First-principles data

SnSiO4 (Cmmm) by a calculation of effective masses (r2SCAN on HSE06's structure, without spin-orbit coupling) => minimum eigenvalue of the hole effective-mass tensor 1.34 m₀, highest hole effective mass in any crystal direction 1.68 m₀, energy separation to the next band at the valence band maximum 0.89 eV, minimum energy separation to the next conduction band for states near the CBM 3.64 eV, minimum VB1–VB2 splitting over states near the VBM 0.68 eV